## CdBeZnHgTe4 [No. 82]
SevenNet-l3i5 (machine-learned potential) results
elastic constant C44: 23.11 GPa
highest zone-centre vibration of the computed cell: 353.7 cm⁻¹
energy of mixing from CdZn2HgTe4 and CdBe2HgTe4 in the I-4 structure: -1.558 meV/atom
Poisson's ratio (Hill average): 0.327
longitudinal speed of sound in a polycrystal: 3.251 km/s
transverse speed of sound in a polycrystal: 1.649 km/s

## Li2CaZrAs4 [No. 99]
PET-OMAD-S (machine-learned potential) results
elastic constant C44: 42.37 GPa
Poisson's ratio (Hill average): 0.278